First-principles data

Ga6SbBi5 (Pmm2), neutral Ga vacancy (site 4 of 4), 24-atom cell, from the pure elements by PET-MAD-S 1.6 (machine-learned potential) -> formation energy 1.34 eV
PdCo, film, in (100) orientation,, about 8 Å thick ({110} on the underlying cubic axes), with Ni for the outermost Pd by PBEsol -> average nearest-neighbour interatomic distance 2.385 Å, thickness between the outermost atoms 6.217 Å, minimum distance d_min from a substitution site to any atom in the rest of the slab 2.356 Å
Cu2GaBSe4 (I-4) by MACE-MPA-0 (machine-learned potential) -> compression modulus 69 GPa
TaTiSi4 (Amm2, No. 38), neutral silicon vacancy (V(Si)) (site 2 of 4), 30-atom cell, from the pure elements by rev-vdW-DF2 (remark: doubtful: it includes the strain energy of another functional's geometry) -> formation energy -0.54 eV
GaSe, neutral selenium vacancy (V(Se)) in a sheet, 36-atom cell, Se-rich by PBE -> formation energy 2.74 eV
AlLaO3 (Cmcm, No. 63), germanium on the aluminum site (Ge(Al)) (site 2 of 2), 1 in 6 by HSE06@PBE -> theoretical largest spacing between adjacent energy levels near the Fermi level 2.814 eV, theoretical energy gap between occupied and unoccupied states 1.668 eV, net spin magnetic moment per cell 1 μ_B, highest spin magnetic moment among all atomic sites 0.176 μ_B; vs experiment: undoped AlLaO3 (amorphous): band gap = 5.6 eV
α-quartz SiO2(0001) surface (P3_121, No. 152), 7.3 Å film by PBEsol -> surface formation energy 2.37 J m-2; vs experiment: SiO2 (quartz, P3121): mean surface energy = 0.78 J/m² (powder)
TiHfSi4 (F222, No. 22) by PBEsol -> DOS near EF (about ±0.2 eV) 0.339 states/eV per atom
In2CS (P3m1, No. 156) by PBEsol (remark: doubtful) -> elastic tensor component C44 19.78 GPa, VRH Poisson's ratio 0.314, polycrystalline longitudinal elastic wave velocity vl 4.568 km s⁻¹, polycrystalline transverse sound velocity 2.377 km s⁻¹, elastic Debye temperature θD 289.0 K
Mo3W2Si3 (C2/c, No. 15), aluminum on the silicon site (Al(Si)) (next to 4 Mo, 2 Si and 4 W), 1 in 12 by r2SCAN -> a 10.83 Å, lattice parameter b 9.662 Å, length of lattice vector c 4.908 Å, mean dopant–neighbour distance over the 10 closest atoms 2.589 Å, relative change in mean atomic volume 0.562 %
AlScO3(001) surface (C2/m, No. 12), 12.8 Å film by PBE -> average nearest-neighbour interatomic distance 1.933 Å, separation of the film's two opposite outermost atomic planes 10.64 Å, smallest interatomic separation 1.813 Å
HgZn5Se6 (Pm), neutral Zn vacancy (site 1 of 5), 24-atom cell, from the pure elements by PBEsol -> formation energy 2.98 eV
Sn3ZrSr4O12 (P4/m, No. 83) by PBEsol -> electron band mass 0.39 m_e
GaIn3Te2Se2 (P3m1, No. 156), neutral indium-on-tellurium antisite (In(Te)) (next to 3 In), 32-atom cell by BLYP+D3 (remark: doubtful) -> net spin magnetic moment per cell 0.245 μ_B, highest spin magnetic moment among all atomic sites 0.031 μ_B
CrN (I4/mmm, No. 139) by PBEsol (remark: doubtful) -> DOS near EF (about ±0.4 eV) 0.632 states/eV per atom
InGa3P3As (P1, No. 1) by PET-OMat-S (machine-learned potential) -> cell volume per atom 22.9 Å³ per atom
calcite CaCO3 (R-3c), neutral Ca vacancy, 40-atom cell by LDA -> net spin magnetic moment per cell 1.986 μ_B, highest spin magnetic moment among all atomic sites 0.127 μ_B
tungstenite (WS2) (P6_3/mmc, No. 194) by LDA -> theoretical band gap 0.92 eV; vs experiment: band gap = 1.35 eV (2H, single crystal, 300 K, indirect, optical absorption)
Ti2ZrN3 (I4/mmm, No. 139) by PBEsol -> DOS near EF (about ±0.4 eV) 0.395 states/eV per atom
Ce2NAs(11-20) surface (R-3m, No. 166), 3.8 Å film by PBEsol -> workfunction 2.53 eV
HfO2(100) surface (P4_2/nmc, No. 137), 7.1 Å film by r2SCAN -> average nearest-neighbour interatomic distance 2.010 Å, separation of the film's two opposite outermost atomic planes 5.633 Å, smallest interatomic separation 1.997 Å
Cd3TeSe2 (Cm, No. 8) by PET-MAD-S 1.6 (machine-learned potential) -> cell volume per atom 30.9 Å³ per atom
InAlSc4N6 (C2/m, No. 12) by PET-OMat-S (machine-learned potential) -> polycrystalline transverse sound velocity 5.064 km s⁻¹, elastic Debye temperature θD 744.2 K
hexagonal close-packed Al(11-20) surface, 8.5 Å film by EAM (force field) -> surface formation energy 0.79 J m-2; vs experiment: Al (phase not stated): mean surface energy = 1.08 J/m² (at melting point)
AlLi (R-3m, No. 166), magnesium on the lithium site (Mg(Li)), under +2% of biaxial strain in the (111) plane, 12.5% Mg by PBE (remark: doubtful: differences from other cells or methods may come from unequal k-meshes, smearings or other settings) -> DOS near EF (about ±0.4 eV) 0.257 states/eV per atom
α-GaN(10-10) surface, 11.0 Å film by revPBE+D3(BJ) -> ionisation energy 5.41 eV; vs experiment: GaN (P63mc): ionisation energy = 7.5 eV (p-type; sum of electron affinity and band gap)
Ga3In2P5(100) surface (Imm2, No. 44), 4.0 Å film by PBE -> surface formation energy 0.50 J m-2
ZrSi2 (Fddd), neutral N interstitial, 36-atom cell, Si-rich by LDA (remark: doubtful: it includes the strain energy of another functional's geometry) -> formation energy -0.76 eV
WNbC2 (P-6m2, No. 187) by PBEsol -> DOS near EF (about ±0.4 eV) 0.339 states/eV per atom
Sn3Ge2SiN8 (Imm2, No. 44), bismuth on the germanium site (Bi(Ge)), 1 in 4 by r2SCAN -> a 6.142 Å, lattice parameter b 6.198 Å, length of lattice vector c 8.695 Å, mean dopant–neighbour distance over the 6 closest atoms 2.292 Å, relative change in mean atomic volume 4.593 %
MoSeTe (P-3m1, No. 164), two-dimensional structure, 2 layers by r2SCAN -> ionisation energy 4.34 eV
Al4GaAs3Sb2(11-20) surface (R3m, No. 160), 6.2 Å film by PBEsol -> ionisation energy 5.09 eV